Simulation summary

When NaAgAl2O4 [Pc] is calculated with r²SCAN+rVV10, the shear modulus is 42 GPa and the Young's modulus is 112 GPa.
We ran r²SCAN on rhombohedral Zn2RuH6 [R-3] and found that its shear modulus is 18 GPa and its Young's modulus is 45 GPa.
When orthorhombic Ta2HfC2 [Fddd] is calculated with r²SCAN, the shear modulus is 100 GPa and the Young's modulus is 263 GPa.
We ran r²SCAN on tetragonal Rh3Ru7La10Si10 [P-4m2] and found that its shear modulus is 43 GPa and its Young's modulus is 108 GPa.
When hexagonal Pt3Th [P63/mmc] is calculated with r²SCAN, the shear modulus is 51 GPa and the Young's modulus is 141 GPa.
We ran r²SCAN on 6H-BaRuO3 [P63/mmc] and found that its shear modulus is 62 GPa and its Young's modulus is 163 GPa.
When VBO4 [I-4] is calculated with r²SCAN+U, the shear modulus is 25 GPa and the Young's modulus is 54 GPa.
We ran r²SCAN on hexagonal WFeN2 [P-6m2] and found that its shear modulus is 140 GPa and its Young's modulus is 365 GPa.
When rhombohedral Ga2PtNa [R-3m] is calculated with r²SCAN, the shear modulus is 23 GPa and the Young's modulus is 58 GPa.
We ran r²SCAN on tetragonal TaCu5Nd2Ba4O14 [P4/mbm] and found that its shear modulus is 58 GPa and its Young's modulus is 149 GPa.
We ran r²SCAN on triclinic V16PtMg7O48 [P-1] and found that its shear modulus is 37 GPa and its Young's modulus is 90 GPa.
When rhombohedral Zr15YO12N13 [R3] is calculated with r²SCAN, the shear modulus is 96 GPa and the Young's modulus is 248 GPa.
When tetragonal ThOTe (thorium oxytelluride) [P4/nmm] is calculated with r²SCAN+rVV10, the shear modulus is 55 GPa and the Young's modulus is 135 GPa.
When hexagonal Au5Rb [P6/mmm] is calculated with r²SCAN, the shear modulus is 28 GPa and the Young's modulus is 76 GPa.
When orthorhombic AlScY2O6 [Cmc21] is calculated with r²SCAN+rVV10, the shear modulus is 72 GPa and the Young's modulus is 187 GPa.
We ran r²SCAN on low-temperature tetragonal NiLa2O4 and found that its shear modulus is 48 GPa and its Young's modulus is 128 GPa.
When Cu2MgGeSe4 [I-42m] is calculated with r²SCAN+rVV10, the shear modulus is 24 GPa and the Young's modulus is 65 GPa.
We ran r²SCAN+rVV10 on Y5N4F2 [P-3m1] and found that its shear modulus is 94 GPa and its Young's modulus is 232 GPa.
When orthorhombic BePd [Pnma] is calculated with r²SCAN, the shear modulus is 86 GPa and the Young's modulus is 222 GPa.
We ran r²SCAN+rVV10 on Zn3AsTe2 [P1] and found that its shear modulus is 27 GPa and its Young's modulus is 69 GPa.
We ran r²SCAN on hexagonal WB3 (tungsten triboride) [P-6m2] and found that its shear modulus is 233 GPa and its Young's modulus is 559 GPa.
When Ni2Pd2Pt5 [I4/mmm] is calculated with r²SCAN, the shear modulus is 81 GPa and the Young's modulus is 217 GPa.
We ran r²SCAN on rhombohedral OsRe3Zr2 [R-3] and found that its shear modulus is 63 GPa and its Young's modulus is 176 GPa.
When face-centered cubic lanthanum is calculated with r²SCAN+rVV10, the shear modulus is 12 GPa and the Young's modulus is 32 GPa. Experiment gives La (P63/mmc) a Young's modulus of 37.7 GPa. Experiment gives La (dhcp, P63/mmc) a shear modulus of 14.9 GPa.